Computed values

Within HSE06 on r²SCAN geometries, a Ga atom (bonded to 4 O at 1.80 to 1.89 Å) (the higher in coupling of 2 such) in underdense amorphous InGaZnO4 of density 5.53 g/cm³ (pristine, quenched model 5) (remark: such values missed their lab check; a learned potential made the glass) is found to have a ⁷¹Ga C_Q of 25.6 MHz.

A Ga atom (bonded to 6 O at 1.93 to 2.22 Å) in non-crystalline Ga2O3 (pristine, quenched model 3) was studied in HSE06 on r²SCAN geometries (remark: such values missed their lab check; a learned potential made the glass), where its ⁷¹Ga C_Q equals -16.8 MHz.

Within HSE06 on r²SCAN geometries, a Ga atom (bonded to 4 O; 2.32 Å from the defect) at an O vacancy holding one H (charge +1; as H on metal; the missing O was bonded to 3 Ga; nearest metals Ga at 1.8 Å, Ga at 2.0 Å, Ga at 2.3 Å, Ga at 3.3 Å and Zn at 3.4 Å) in amorphous gallium zinc oxide with an atomic Ga:Zn ratio of 2:1 (remark: such values missed their lab check; a learned potential made the glass; the sign means little, as η is near 1) is found to have a ⁷¹Ga C_Q of 27.8 MHz.

A Ga atom (bonded to 4 O; 3.76 Å from the defect) (the lower in coupling of 2 such) at interstitial H (charge -1; as H on metal; nearest metals In at 1.9 Å, In at 2.0 Å, In at 3.2 Å, In at 3.4 Å and In at 3.5 Å) in amorphous indium gallium oxide with an atomic In:Ga ratio of 3:1 was studied in LAK on r²SCAN geometries (remark: such values missed their lab check; a learned potential made the glass; usually not the lowest form at this charge), where its ⁷¹Ga C_Q equals 13.9 MHz.

A Ga atom (bonded to 4 O; 3.79 Å from the defect) at an O vacancy holding two H (charge 0; as two H on metals; the missing O was bonded to 3 In; nearest metals In at 2.1 Å, In at 2.1 Å, In at 2.1 Å, Ga at 3.2 Å and Zn at 3.7 Å) in amorphous In-Ga-Zn-O (In:Ga:Zn = 1:2:1) was studied in HSE06 on r²SCAN geometries (remark: such values missed their lab check; a learned potential made the glass; the sign means little, as η is near 1), where its ⁷¹Ga C_Q equals 19.0 MHz.

A Ga atom (bonded to 4 O; 1.81 Å from the defect) at an O vacancy (charge +2; the missing O was bonded to 1 Ga and 3 Zn; nearest metals Ga at 1.8 Å, Zn at 2.0 Å, Zn at 2.2 Å, Zn at 2.7 Å and In at 3.6 Å) in amorphous In-Ga-Zn-O (In:Ga:Zn = 2:1:2) was studied in r2SCAN meta-GGA (remark: such values missed their lab check; a learned potential made the glass), where its ⁷¹Ga C_Q equals 17.3 MHz and its asymmetry parameter η of the electric field gradient tensor equals 0.35.

Within r2SCAN meta-GGA, a Ga atom (bonded to 4 O at 1.78 to 1.92 Å) in amorphous In-Ga-Zn-O (In:Ga:Zn = 4:2:3) (pristine, quenched model 4) (remark: such values missed their lab check; a learned potential made the glass) is found to have a ⁷¹Ga C_Q of -25.3 MHz and an asymmetry parameter η of the electric field gradient tensor of 0.56.

Within LAK on r²SCAN geometries, a Ga atom (bonded to 4 O; 2.77 Å from the defect) at an O vacancy (charge +2; the missing O was bonded to 1 Ga and 3 Zn; nearest metals Zn at 1.9 Å, Zn at 2.4 Å, Ga at 2.8 Å, Zn at 3.0 Å and Zn at 3.1 Å) in amorphous In-Ga-Zn-O (In:Ga:Zn = 1:3:6) (remark: such values missed their lab check; a learned potential made the glass; the sign means little, as η is near 1) is found to have a ⁷¹Ga C_Q of -10.4 MHz.

Within LAK on r²SCAN geometries, a Ga atom (bonded to 5 O at 1.89 to 2.13 Å) in amorphous gallium zinc oxide with an atomic Ga:Zn ratio of 5:1 (pristine, quenched model 1) (remark: such values missed their lab check; a learned potential made the glass) is found to have a ⁷¹Ga C_Q of -17.8 MHz.

Within r2SCAN meta-GGA, a Ga atom (bonded to 4 O; to 5 O without the defect; 3.39 Å from the defect) at interstitial H (charge -1; as H on metal; nearest metals Zn at 1.6 Å, In at 2.1 Å, Ga at 2.7 Å, Zn at 2.8 Å and In at 3.2 Å) in amorphous In-Ga-Zn-O (In:Ga:Zn = 2:1:1) (remark: such values missed their lab check; a learned potential made the glass; usually not the lowest form at this charge) is found to have a ⁷¹Ga C_Q of 22.8 MHz and an asymmetry parameter η of the electric field gradient tensor of 0.19.

A Ga atom (neighbours O at 1.81, 1.83 and 1.88 Å; H at 1.66 Å; nearest metal Ga at 3.04 Å; 1.66 Å from the defect) at an O vacancy holding one H (charge +1; as H on metal; the missing O was bonded to 2 In and 1 Ga; nearest metals Ga at 1.9 Å, In at 2.2 Å, In at 2.4 Å, Ga at 3.0 Å and Ga at 3.4 Å) in amorphous In-Ga oxide (In:Ga = 1:2) was studied in LAK on r²SCAN geometries (remark: such values missed their lab check; a learned potential made the glass), where its ⁷¹Ga C_Q equals 20.2 MHz and its asymmetry parameter η of the electric field gradient tensor equals 0.49.

A Ga atom (bonded to 5 O; 3.04 Å from the defect) at an O vacancy holding two H (charge 0; as two H on metals; the missing O was bonded to 1 In and 2 Ga; nearest metals Ga at 2.1 Å, Ga at 2.4 Å, In at 2.5 Å, Ga at 2.9 Å and Ga at 3.3 Å) in amorphous In-Ga-Zn oxide (In:Ga:Zn = 1:4:1) was studied in LAK on r²SCAN geometries (remark: such values missed their lab check; a learned potential made the glass), where its ⁷¹Ga C_Q equals -21.1 MHz.

A Ga atom (with a share of the trapped electrons; neighbours O at 1.93, 1.99, 2.01 and 2.08 Å; nearest metal Zn at 2.39 Å; 2.26 Å from the defect) at an O vacancy holding one H (charge -1; as H on metal; the missing O was bonded to 1 Ga and 3 Zn; nearest metals Zn at 1.4 Å, Zn at 1.9 Å, Zn at 2.0 Å, Ga at 2.3 Å and Zn at 3.3 Å) in amorphous gallium zinc oxide with an atomic Ga:Zn ratio of 1:5 was studied in LAK on r²SCAN geometries (remark: such values missed their lab check; a learned potential made the glass; it may ionize in a larger cell; metals trap two of the electrons, and in HSE06 such forms are almost never as stable as charge +1), where its ⁷¹Ga C_Q equals -22.2 MHz and its asymmetry parameter η of the electric field gradient tensor equals 0.57.

Within HSE06 on r²SCAN geometries, a Ga atom (with a share of the trapped electrons; neighbours O at 1.86, 1.92 and 1.96 Å; nearest metal Zn at 2.57 Å; 1.54 Å from the defect) at an O vacancy (charge 0; the missing O was bonded to 1 Ga and 2 Zn; nearest metals Ga at 1.5 Å, Zn at 1.6 Å, Zn at 2.0 Å, Zn at 3.5 Å and Zn at 3.6 Å) in amorphous In-Ga-Zn-O (In:Ga:Zn = 1:1:2) (remark: such values missed their lab check; a learned potential made the glass) is found to have a ⁷¹Ga C_Q of -21.7 MHz and an asymmetry parameter η of the electric field gradient tensor of 0.49.

A Ga atom (bonded to 4 O; 3.72 Å from the defect) at an O vacancy (charge 0; the missing O was bonded to 2 In, 1 Ga and 1 Zn; nearest metals Ga at 1.7 Å, Zn at 1.7 Å, In at 2.5 Å, In at 3.0 Å and Ga at 3.5 Å) in amorphous In-Ga-Zn oxide (In:Ga:Zn = 5:1:3) was studied in HSE06 on r²SCAN geometries (remark: such values missed their lab check; a learned potential made the glass), where its ⁷¹Ga C_Q equals 10.8 MHz.

Within r2SCAN meta-GGA, a Ga atom (bonded to 4 O; 2.55 Å from the defect) at interstitial H (charge +1; as a hydroxyl; nearest metals Ga at 2.6 Å, In at 2.6 Å, Ga at 2.7 Å, In at 2.8 Å and In at 3.0 Å) in amorphous In-Ga-Zn-O (In:Ga:Zn = 2:3:1) (remark: such values missed their lab check; a learned potential made the glass) is found to have a ⁷¹Ga C_Q of -24.8 MHz and an asymmetry parameter η of the electric field gradient tensor of 0.59.

Within r2SCAN meta-GGA, a Ga atom (bonded to 5 O at 1.84 to 2.08 Å) (the lower in coupling of 2 such) in amorphous In-Ga-Zn oxide (In:Ga:Zn = 1:3:2) (defect-free, quenched sample 3) (remark: such values missed their lab check; a learned potential made the glass; the sign means little, as η is near 1) is found to have a ⁷¹Ga C_Q of -11.6 MHz and an asymmetry parameter η of the electric field gradient tensor of 0.93.

A Ga atom (bonded to 5 O at 1.88 to 2.09 Å) in amorphous gallium zinc oxide with an atomic Ga:Zn ratio of 1:1 (pristine, quenched model 1) was studied in LAK on r²SCAN geometries (remark: such values missed their lab check; a learned potential made the glass), where its ⁷¹Ga C_Q equals -22.8 MHz.

Within r²SCAN with semicore states, a Ga atom (bonded to 4 O at 1.83 to 1.86 Å) (the 2nd highest in coupling of 3 such) in amorphous indium gallium oxide with an atomic In:Ga ratio of 1:5 (pristine, quenched model 2) (remark: such values missed their lab check; a learned potential made the glass) is found to have a ⁷¹Ga C_Q of 10.3 MHz.

A Ga atom (bonded to 5 O at 1.88 to 1.98 Å) in amorphous indium gallium oxide with an atomic In:Ga ratio of 1:1 (pristine, quenched model 1) was studied in r²SCAN with semicore states (remark: such values missed their lab check; a learned potential made the glass), where its ⁷¹Ga C_Q equals 9.0 MHz.

A Ga atom (bonded to 5 O at 1.86 to 2.28 Å) in amorphous In-Ga-Zn-O (In:Ga:Zn = 3:1:2) (pristine, quenched model 2) was studied in HSE06 on r²SCAN geometries (remark: such values missed their lab check; a learned potential made the glass), where its ⁷¹Ga C_Q equals -17.8 MHz.

Within r²SCAN with semicore states, a Ga atom (bonded to 4 O at 1.84 to 1.89 Å) (the higher in coupling of 2 such) in amorphous In-Ga-Zn-O (In:Ga:Zn = 2:1:3) (pristine, quenched model 2) (remark: such values missed their lab check; a learned potential made the glass) is found to have a ⁷¹Ga C_Q of 16.6 MHz.